Computed values

Compound  System  Theory  Remark  Contact hyperfine parameter for O-17 [MHz]  Smallest-magnitude principal value of the ¹⁷O hyperfine tensor [MHz]  Intermediate-magnitude principal value of the ¹⁷O hyperfine tensor [MHz]  Largest-magnitude principal value of the ¹⁷O hyperfine tensor [MHz]
InGaZnO4 with an amorphous structure  O atom (neighbours Ga at 1.84 Å (which has 4 O), Ga at 1.90 Å (4 O), In at 2.24 Å (4 O); 3.72 Å from the defect) at an O vacancy holding one H (charge 0; as H on metal; the missing O was bonded to 3 In and 1 Zn; nearest metals Zn at 1.8 Å, In at 1.9 Å, In at 2.3 Å, In at 2.3 Å and Ga at 3.5 Å)  HSE06 on r2SCAN geometries  not checked against measurements; a learned potential made the glass; it may ionize in a larger cell; this form is never the stable one in HSE06  -64.6  -58.3  -58.4  -77.0
amorphous InGaO_x (In/Ga = 1/5)  O atom (neighbours Ga at 1.87 Å (which has 4 O), Ga at 1.87 Å (4 O), Ga at 2.27 Å (5 O); 2.55 Å from the defect) at an O vacancy holding one H (charge 0; as H on metal; the missing O was bonded to 3 Ga; nearest metals Ga at 2.1 Å, Ga at 2.3 Å, Ga at 2.5 Å, Ga at 3.2 Å and In at 3.4 Å)  r²SCAN  not checked against measurements; a learned potential made the glass; this form is never the stable one in HSE06  -78.0  -66.0  -66.0  -103
amorphous In-Ga-Zn oxide (In:Ga:Zn = 2:3:1)  O atom (neighbours Ga at 1.86 Å (which has 3 O), Ga at 1.87 Å (4 O), In at 2.18 Å (5 O); 2.92 Å from the defect) at an O vacancy with one H 2.3 Å away (charge 0; as H on metal; the missing O was bonded to 2 Ga and 1 Zn; the metals nearest to the vacant site are Ga at 1.6 Å, Zn at 2.6 Å, Ga at 2.9 Å, Zn at 3.4 Å and Ga at 3.4 Å)  r²SCAN  not checked against measurements; a learned potential made the glass; this form is never the stable one in HSE06  -84.0  -73.0  -74.0  -106